First-principles data

[RPBE//rev-vdW-DF2] SiCl4 adsorbed on the silicon-terminated (112) face of tetragonal WSi2 already covered with 18.5 tungsten atoms per square nanometer, 1.24 nm² cell (remark: the same calculation in rev-vdW-DF2 missed its lab check on clean surfaces; an adsorbed state may be short-lived; it may split as it lands; the layer is metastable; it binds differently on the clean surface): shift in adsorption energy vs. the clean surface (positive if weaker) = -0.64 eV